- reaction Ru(dmbd)* + O* → Ru* + CH3C(CH2)C(CH2)(CH3)O* on Ru(0001), dmbd: 2,3-dimethylbutadiene: optB88-vdW//rev-vdW-DF2 (remark: the same calculation in rev-vdW-DF2 missed its lab check; the saddle is only one stage's, and another may be higher; DFT didn't follow the whole path) reaction barrier referenced to the separately adsorbed reactants 2.70 eV
- the reaction C2H5* + O* → C2H4* + OH* on Mo(111): r2SCAN+rVV10//rev-vdW-DF2 (remark: the same calculation in rev-vdW-DF2 missed its lab check) reaction barrier referenced to the separately adsorbed reactants 1.05 eV